Simulation summary

Crystal & Symmetry & Case & Theory & Remark & Result \\
\hline
La₂Mo₂C₃ & C2/m, No. 12 & +3% biaxial strain in the (100) plane, other dimensions held & PBEsol+DMFT & - & largest long-lived d-shell local moment in the paramagnetic state 0.112 Bohr magnetons; maximum short-time (τ = 0) d-shell moment 1.745 Bohr magnetons; mass enhancement m*/m 1.066 \\
Sb₄S₃Se₂Te & P3m1, No. 156 & - & r2SCAN+D3(BJ) & - & calculated direct gap E_g,dir 0.524 eV \\
YNi2TaO6 & R3 & on the lattice of ScNi2TaO6 & PBEsol+U & - & calculated energy gap 3.6 eV \\
AuAgPd6In4 & P3m1 & on the lattice of AuAgCu6In4 & DFT-PBEsol & - & reflectance at 589 nm 60.92 %; refractive index at 589 nm 1.635; extinction coefficient k at 589 nm 3.129; refractive index at 193 nm 1.658; extinction coefficient k at 193 nm 1.647 \\
In₂Al₆As₆BiSb & Cm, No. 8 & - & MACE-MPA-0+D3(BJ) (machine-learned potential) & - & volume per atom 26 Å³ per atom \\
Pb₄S₃Te & C2/m, No. 12 & -0.75% uniaxial strain along [100] & DFT-PBEsol & - & strain-induced change in total energy 0.250 meV atom⁻¹; axial stress under uniaxial loading (tensile positive) -0.365 GPa \\
KNaSr₂Cl₆ & R3, No. 146 & - & PET-OMAD-S (machine-learned potential) & - & volume per atom 30 Å³ per atom \\
MgTaCu₄ & F4̄3m, No. 216 & - & DFT-PBEsol & - & volume per atom 13 Å³ per atom \\
KLiNb₂S₆ & R3, No. 146 & - & DFT (LDA) & - & calculated direct gap E_g,dir 1.280 eV \\
Pb₂SnZnTe₄ & P4/mmm, No. 123 & at 6 GPa & DFT-PBEsol & - & density of states within about 0.2 eV of the Fermi energy 0.221 states/eV per atom \\
SnPtS4 & I41md & on the lattice of TiPtS4 & DFT-r2SCAN & - & average nearest-neighbour interatomic distance 2.341 angstrom; average of the 6 shortest interatomic distances from the Sn site 2.442 angstrom \\
La2BiTe & Pmmn & - & HSEsol & - & calculated energy gap 0.0 eV \\
MnFeCo₂₀Pd₂ & Amm2, No. 38 & - & SevenNet-0 (machine-learned potential) & - & volume per atom 11 Å³ per atom \\
Rh₄CuAl₅ & P4/mmm, No. 123 & - & PET-OMat-S (machine-learned potential) & - & bulk modulus 170 GPa \\
In₂F₃ & C2/m, No. 12 & - & DFT-r2SCAN & - & volume per atom 18 Å³ per atom \\
C₆H₈N₃S₅Re & P1̄, No. 2 & - & r2SCAN+D3(BJ) & - & G_H 4.72 GPa; modulus of elasticity (Hill average) 12.59 GPa; Hill-averaged Poisson ratio 0.334 \\
MgZnSe₂ & Pmn2₁, No. 31 & - & MS2 & doubtful: it includes the strain energy of another functional's geometry & total-energy difference E − E(ordered I4̄2d) 1.547 meV atom⁻¹ \\
HfAuSi₂ & P4/nmm, No. 129 & - & HISS & - & volume per atom 17 Å³ per atom \\
MnHg₃Se₄ & P4̄3m, No. 215 & +1% biaxial strain in the (111) plane & DFT (LDA) & - & strain-induced change in total energy 1.301 meV atom⁻¹; average in-plane stress (tensile positive) 0.845 GPa \\
CdZn₄Se₅ & I4/mmm, No. 139 & - & PET-OMat-S (machine-learned potential) & - & volume per atom 20 Å³ per atom \\
α-BaZrP2O8 & C2/m & - & DFT-r2SCAN & doubtful & directional harmonic mean hole mass ⟨1/m_h*⟩⁻¹ 2.887 m_e \\
rutile-type WO₂ & - & +1% biaxial strain in the (100) plane & OFR2 & - & density of states within about 0.2 eV of the Fermi energy 0.313 states/eV per atom; strain-induced change in total energy 2.394 meV atom⁻¹; average in-plane stress (tensile positive) 3.558 GPa \\
SrHfSe3 & Cmcm & - & DFT-r2SCAN & - & effective mass of electrons 0.27 m_e \\
Cs₂PbZn₂S₄ & C2/m, No. 12 & +1.6% biaxial strain in the (001) plane, other dimensions held & r2SCAN-L & - & calculated direct gap E_g,dir 2.004 eV \\